Simulation summary

formula	space group	system	functional	remark	⁶⁹Ga quadrupole coupling constant [MHz]	Voronoi spin population of the atom [electrons]
wurtzite GaN	-	B atom occupying a Ga lattice site complexed with a missing Ga atom, charge -2, spin 1/2, about C1 symmetry, nucleus: Ga with 4 N at 1.93 to 1.99 Å, 1.99 Å from the atom with the most spin	r2SCAN on HSE06 geometries	-	16.6	-0.008
InGaZnO$_4$	P2/m	Al atom occupying a Ga lattice site complexed with a N atom occupying an O lattice site, Ga and Zn ordered in rows, charge +2, spin 1/2, on the O site with 2 Ga and 2 Zn at a mean 1.99 Å, about Cs symmetry, nucleus: Ga with 5 O at 1.87 to 2.17 Å, 4.23 Å from the atom with the most spin, mean of 2 alike	PBEsol on HSE06 geometries	-	-9.36	0.000
monoclinic Ga$_2$O$_3$	-	C atom occupying an O lattice site, charge +3, spin 1/2, on the O site with 3 Ga at a mean 1.91 Å, about C1 symmetry, nucleus: Ga with 5 O at 1.88 to 2.04 Å, 2.48 Å from the atom with the most spin	DD-PBE0 on HSE06 geometries	this charge is never the stable one	24.3	0.028
low quartz (SiO$_2$)	-	Ga atom occupying a Si lattice site complexed with a N atom occupying an O lattice site, charge -1, spin 1/2, about C1 symmetry, nucleus: Ga with 3 O at 1.81 Å and 1 N at 1.87 Å, part of the defect, 1.87 Å from the atom with the most spin	DD-PBE0 on HSE06 geometries	-	-15.0	0.002